Calculated properties

| compound | space group | system | theory | result | experiment |
|---|---|---|---|---|---|
| Na2BaO2 | #15 | - | HSE06 hybrid DFT | computed least direct gap 3.41 eV; density 3.98 g/cm³; energy above competing phases 94 meV/atom | - |
| inverse Heusler Fe2CoGe | - | - | DFT (PBE) | density 8.66 g/cm³; energy above competing phases -24 meV/atom; cohesive energy 4.79 eV/atom; states at Fermi level 0.45 per eV per atom | - |
| CoCO2Br2 | #122 | - | r2SCAN+rVV10 | energy of formation -0.91 eV per atom | - |
| LuYN2 | #166 | - | r2SCAN meta-GGA | electronic permittivity by r2SCAN 10.47 | - |
| Ca2MoO4 | #12 | - | r2SCAN meta-GGA | energy of formation -2.72 eV per atom | - |
| U2Co2Al | P4/mbm | - | r2SCAN meta-GGA | density 12.01 g/cm³; energy above competing phases 117 meV/atom; cohesive energy 4.94 eV/atom; states at Fermi level 0.82 per eV per atom | density = 11.85 g/cm³ (U3Si2 type, X-ray density) |
| Cs4V3F10 | #12 | - | the learned potential PET-OMATPES, at its own relaxed structure and not DFT's | volume, as a learned potential alone relaxes it 19.11 Å³ per atom; formation energy, as a learned potential alone relaxes it -3.012 eV per atom; energy above rivals, as a learned potential alone relaxes it 36 meV per atom | - |
| Bi2FeGaO6 | C2/m | - | r2SCAN+U | largest atomic moment 3.85 μB; magnetisation 0.00 T; lead of parallel spins over the best other order -130 meV per magnetic atom | - |
| CaO2H2-II | - | - | DFT (PBE) | density 2.48 g/cm³; energy above competing phases 33 meV/atom; cohesive energy 4.39 eV/atom | CaO2H2 (P-3m1): cohesive energy = 2097.9 kJ/mol (298.15 K, enthalpy of atomisation at 298 K); CaO2H2 (phase not stated): density = 2.24 g/cm³ (hexagonal) |
| BaHgSe2 | C2/m | - | r2SCAN+rVV10 | bulk modulus 24 GPa | - |
| Ta2Si | I4/mcm | - | DFT (PBE) | computed band gap 0.00 eV | band gap = 0 eV (metallic, no gap) |
| Cs3MoO3 | #148 | compare: mixture | LDA against the same mixture | energy in LDA above the mixture of its competing phases -26 meV per atom | - |
| MgB7 (magnesium heptaboride) | #74 | - | r2SCAN+rVV10 | energy of formation -0.16 eV per atom | - |
| La2NH3 | #164 | - | HSEsol | computed least direct gap 1.78 eV; density 6.37 g/cm³; energy above competing phases -40 meV/atom | - |
| RaAcCuSe3 | #63 | - | HSE06 hybrid DFT | volume 30.6 Å³ per atom | - |
| Na3Hg | P63/mmc | - | r2SCAN meta-GGA | energy of formation -0.14 eV per atom | Na3Hg (phase not stated): formation enthalpy = -46.9 kJ/mol |
| Zn2Si2AsP3 | #17 | - | r2SCANh | computed least direct gap 1.81 eV; density 3.78 g/cm³; energy above competing phases 6 meV/atom | - |
| Cu2TeSe | P21 | - | r2SCAN+rVV10 | shear modulus 16 GPa; Young's modulus 43 GPa | - |
| CsFeBr4 | I41/a | - | r2SCAN+rVV10 | density 3.70 g/cm³; energy above competing phases 39 meV/atom; cohesive energy 3.13 eV/atom | - |
| RbAg2NbS4 | Ama2 | - | r2SCAN+rVV10 | computed band gap 2.06 eV | - |
| LiTl2AlF6 | #225 | - | HSE06 hybrid DFT | computed band gap 5.45 eV | - |
| Li3Ni2Sc3O8 | F222 | - | r2SCAN+U | volume 9.8 Å³ per atom | - |
| Ba2TaMoO6 | #194 | - | r2SCAN meta-GGA | largest atomic moment 1.22 μB; magnetisation 0.00 T; lead of parallel spins over the best other order -89 meV per magnetic atom | - |
| PaOs4B4 | #86 | - | r2SCAN meta-GGA | energy of formation -0.41 eV per atom | - |